{"formula": "Ti9Nb", "sg": "P-6m2", "case": "[0001] axis strained uniaxially by +3%", "xc": "GFN1-xTB (tight binding)", "energy relative to the unstrained cell [meV/atom]": 9.402, "uniaxial stress, positive in tension [GPa]": 5.282}
{"formula": "Pt10Zn3Sn3", "sg": "Amm2", "case": "+1.2% biaxial strain in the (100) plane", "xc": "SevenNet-0 (machine-learned potential)", "energy relative to the unstrained cell [meV/atom]": 1.289, "mean in-plane stress, positive in tension [GPa]": 1.025}
{"formula": "rutile (TiO2)", "case": "[001] axis strained uniaxially by -1%", "xc": "DFT-LDA", "energy relative to the unstrained cell [meV/atom]": 1.328, "uniaxial stress, positive in tension [GPa]": -4.249}
{"formula": "orthorhombic tridymite (SiO2)", "sg": "C222_1", "case": "biaxial ε∥ = +1.5%, (001) plane", "xc": "non-SCC DFTB (tight binding)", "energy relative to the unstrained cell [meV/atom]": 1.476, "mean in-plane stress, positive in tension [GPa]": 1.133}